Computed values

one-shot HSE06 on r2SCAN+rVV10 orbitals and geometries run on a free-standing (001) film of 12 cation layers cut from polar orthorhombic (Pca21) ZrO2, polar axis c, with 1 × (OH⁻ added on the positive face and H⁺ added on the negative face) per 27 Å² cell (remark: not checked against measurements; sensitive to the arrangement of H; the k-mesh can miss a band edge) finished: electron affinity (from the bulk band edge, polarization's positive face) = 2.04 eV, electron affinity (from the bulk band edge, polarization's negative face) = 1.68 eV
one-shot HSE06 on r2SCAN+rVV10 orbitals and geometries run on substrate-free Hf0.5Zr0.5O2 film with a thickness of 8 cation layers, cut parallel to the (101) plane of the polar Pca21 crystal, polar along c, Hf and Zr ordered in alternate layers, positive face carrying 2 extra OH⁻ and negative face 2 extra H⁺ per 37 Å² (remark: not checked against measurements; it may have no barrier to the lower form; sensitive to the arrangement of H; only metastable; the k-mesh can miss a band edge) finished: electron affinity (from the bulk band edge, polarization's positive face) = 0.89 eV, electron affinity (from the bulk band edge, polarization's negative face) = 0.32 eV
HSE06 on r2SCAN+rVV10 geometries run on unsupported 3-cation-layer HfO2 (101) slab cleaved from the tetragonal P42/nmc phase, hkl in the 3.6 × 3.6 × 5.2 Å cell setting, O → 2 F substitution at a coverage of 4 per 45 Å² on each surface (remark: not checked against measurements; it may have no barrier to the lower form; only metastable; the k-mesh can miss a band edge) finished: electron affinity (from the bulk band edge, mean of both faces) = 5.23 eV